Calculated properties

Calculations on orthorhombic Fe2VO4 (Imma, #74) with r2SCAN+U+rVV10 yield a ρ of 5.04 g/cm3 and a formation energy ΔEcp relative to the most competing phases of 7 meV atom⁻¹.